DFT results

rSCAN predicts that Cu3Au-type AuAg₃ (remark: doubtful) has a density of states within about 0.2 eV of the Fermi energy of 0.256 states/eV per atom. DFT-PBE predicts that a sheet of MgCl2 has an electron affinity χ of 2.94 eV. DFT-HSE06 gives Pb₂Sn₂O₅Te [I422, no. 97] (under 2 GPa) a calculated band gap Eg of 0.00 eV. DFT-PBEsol gives BaSc₂Si₂O₈ [P3̄, no. 147] a D_calc of 3.196 g/cm^3, an average nearest-neighbor distance ⟨dNN⟩ of 1.764 Å, a lattice parameter a of 5.489 Å, a lattice parameter c of 8.192 Å and an average nearest-neighbor distance at the 4-coordinate Sc site of 1.968 Å.